## Na<sub>5</sub>Co<sub>3</sub>Mn<sub>2</sub>O<sub>10</sub> (C2/m)
r2SCAN+U results
remark: the magnetic order is undecided
largest atomic magnetic moment: 2.97 μB
magnetization: 0.00 T
energetic preference for ferromagnetism over the lowest-lying alternative ordering: -19 meV per magnetic atom

## Ga<sub>6</sub>P<sub>7</sub>H<sub>3</sub> (P1)
HSE06 results
theoretical E<sub>gap</sub>: 1.50 eV

## CuFeF6 (P21/c)
r2SCAN+U results
density ρ: 3.97 g/cm³
energy relative to the most stable decomposition products: -12 meV/atom

## Rb<sub>2</sub>BaVI<sub>6</sub> (P2<sub>1</sub>/c)
PBE results
density ρ: 4.13 g/cm³
energy relative to the most stable decomposition products: 55 meV/atom
cohesive energy: 2.92 eV per atom

## Fe9Rh3Ir4 (Pm-3m)
r²SCAN results
mean atomic volume: 13.3 Å^3/atom

## Lu<sub>2</sub>Rh<sub>3</sub>Ge (R-3m)
r²SCAN results
mean atomic volume: 17.0 Å^3/atom

## Th<sub>3</sub>CoNi<sub>2</sub>Ga<sub>3</sub> (P-62m)
r²SCAN results
density ρ: 10.56 g/cm³
energy relative to the most stable decomposition products: 13 meV/atom
cohesive energy: 5.06 eV per atom
DOS at E<sub>F</sub>: 0.71 per eV per atom

## Rb2AgAuI6 (P21)
r2SCAN+rVV10 results
density ρ: 5.29 g/cm³
energy relative to the most stable decomposition products: 23 meV/atom
cohesive energy: 2.50 eV per atom

## Na2LuYS4 (R-3m)
r²SCAN results
density ρ: 4.11 g/cm³
energy relative to the most stable decomposition products: 2 meV/atom
cohesive energy: 4.93 eV per atom

## Cs2ZnPdF6 (Fm-3m)
r2SCAN+rVV10 results
net magnetic moment μ: 0.00 μB/atom

## RbPrTe<sub>2</sub> (R-3m)
PBE results
mean atomic volume: 40.7 Å^3/atom

## Mg<sub>2</sub>NbB<sub>6</sub> (P6/mmm), no spin
r²SCAN results
mean atomic volume: 9.5 Å^3/atom

## Ba3SrTa2O9 (P63/mmc)
r²SCAN results
theoretical E<sub>gap</sub>: 4.47 eV

## K2Te3 (Cmc21)
HSE06 results
theoretical minimum direct band gap: 1.12 eV

## alpha-Cr<sub>2</sub>O<sub>3</sub>, transition: Néel
r2SCAN fit to orders, mean field results
mean-field Néel temperature T_N from energy mapping: 404 K

## NbZn (P4/mmm)
r²SCAN results
density ρ: 8.28 g/cm³
energy relative to the most stable decomposition products: 67 meV/atom
cohesive energy: 4.07 eV per atom
DOS at E<sub>F</sub>: 0.43 per eV per atom

## TcO3 (P4/nmm)
r²SCAN results
ΔE<sub>f</sub>: -1.45 eV per atom

## V<sub>2</sub>O<sub>5</sub> (C2/m)
r²SCAN results
density ρ: 3.38 g/cm³
energy relative to the most stable decomposition products: 10 meV/atom
cohesive energy: 5.83 eV per atom
observed: V2O5 (Pmmn): density = 3.36 g/cm³ (293 K); V2O5 (orthorhombic, Pmmn): cohesive energy = 3802 kJ/mol, or 5.629 eV per atom (atomization energy at 0 K)

## Cs<sub>2</sub>In<sub>3</sub>Sb<sub>3</sub>Te (Cm)
r2SCAN+rVV10 results
mean atomic volume: 39.0 Å^3/atom

## CsTlCl3 (Fm-3m), gap: HSE06, wavelength: 1064, thickness: 500
r2SCAN+rVV10 with independent particles and HSE06's gap, at 1064 nm results
sub-direct-gap refractive index n(1064 nm): 2.17
birefringence Δn at 1064 nm for a photon energy below the direct gap: 0.000

## Fe(SO4)F (C2/c)
r²SCAN results
density ρ: 3.43 g/cm³
energy relative to the most stable decomposition products: -6 meV/atom
cohesive energy: 4.56 eV per atom

## CsAuTe<sub>2</sub> (P4/mbm)
r2SCAN+rVV10 results
density ρ: 6.45 g/cm³
energy relative to the most stable decomposition products: -18 meV/atom
cohesive energy: 3.03 eV per atom

## KMoS2 (P-1), no spin
r²SCAN results
theoretical E<sub>gap</sub>: 0.95 eV

## La<sub>2</sub>Te<sub>3</sub> (R-3m)
PBE results
theoretical minimum direct band gap: 1.72 eV
observed: La2Te3 (I-43d): band gap = 1.4 eV

## MoCoP (P-62m)
r²SCAN results
theoretical E<sub>gap</sub>: 0.00 eV

## Sr<sub>4</sub>CdO<sub>5</sub> (I4/m)
r2SCANh results
mean atomic volume: 16.2 Å^3/atom

## Sc<sub>3</sub>Rh<sub>2</sub>PtSn<sub>3</sub> (P-62m)
r²SCAN results
ΔE<sub>f</sub>: -0.94 eV per atom

## K<sub>2</sub>PbMnSe<sub>4</sub> (I-42m)
r²SCAN results
theoretical minimum direct band gap: 1.10 eV

## VOF (P2<sub>1</sub>/c)
r²SCAN results
ΔE<sub>f</sub>: -2.93 eV per atom

## Cs2VBr6 (I4/mmm), bands: r2scan
constrained RPA (on r2SCAN's bands without spin) results
cRPA Hubbard U for the frontier d bands: 3.3 eV
Hund's exchange J<sub>H</sub> of the frontier d bands from constrained RPA: 0.40 eV
U/W for the frontier d manifold in the constrained random-phase approximation: 10.24
energy cost of moving an electron between two ions divided by the hopping broadening of its orbitals: 7.63

## KNaPdAs<sub>2</sub> (Cmcm)
r²SCAN results
theoretical E<sub>gap</sub>: 0.87 eV

## MgBe<sub>2</sub>P<sub>2</sub> (P-3m1)
AFQMC on the volume (with the RPA's size correction and r2SCAN's curve) results
equilibrium volume V<sub>0</sub> from auxiliary-field QMC: 14.24 Å^3/atom
bulk modulus from auxiliary-field quantum Monte Carlo: 95 GPa